[r2SCAN meta-GGA] tetragonal BaMgIrAl2 (space group #123): cell volume per atom = 24 Å³/atom
[r2SCAN meta-GGA] monoclinic Sr2MgAu2 (space group #12): plasma frequency = 3.25 eV, Fermi velocity vF (rms) = 4.78 ×10⁵ m/s, ρ0 × λ = 24.9 ×10⁻¹⁶ Ω m², lowest plasma frequency ωp = 3.08 eV, highest plasma frequency ωp in any direction = 3.43 eV, ρλ along the most favorable axis = 22.6 ×10⁻¹⁶ Ω m²
[r2SCAN meta-GGA] tetragonal Y2Cu4Ga3Al (space group #115): shear modulus G = 42.4 GPa, E = 112 GPa, Poisson ratio = 0.32, calculated density = 6.59 g/cm3, bulk modulus = 105 GPa, elastic anisotropy (universal index) = 0.64
[r2SCAN+rVV10] orthorhombic Na2HgCl4 (space group #65): electron effective mass = 0.54 m₀